Simulation summary

[RPBE//rev-vdW-DF2] Al(C₂H₅)₂* + TaI₅* → Al(C₂H₅)₂I* + TaI₄* on Al₃Ta(110) (Al termination) (remark: a lower minimum lies just before the saddle; further bonds break past the saddle): activation barrier from the separately adsorbed reactants = 0.14 eV
[r2SCAN+rVV10//rev-vdW-DF2] conversion of adsorbed CH₃CHC(O)CHCHCHCH and adsorbed oxygen into adsorbed CH₃CHC(O)CHCHCHC and adsorbed OH on Ir(111) (remark: the same calculation in rev-vdW-DF2 missed its lab check): activation barrier from the separately adsorbed reactants = 1.48 eV